Simulation summary

We ran r2SCAN+rVV10 on bis(ethylbenzene)molybdenum adsorbed on pristine Cu(111) (1.48 nm² surface unit cell) (remark: crowded by its periodic images; the adsorbed molecule is an ion) and found that its μ_cell(after adsorption) − μ_cell(before adsorption), positive for the positive end outward is 1.45 e Å, its adsorbate-induced work function shift is -1.78 eV, its zero-point energy (ZPE) contribution to the adsorption energy is -0.01 eV and its entropy change on adsorption (harmonic approximation, 250 °C, 1 bar) is -186 J/(mol K).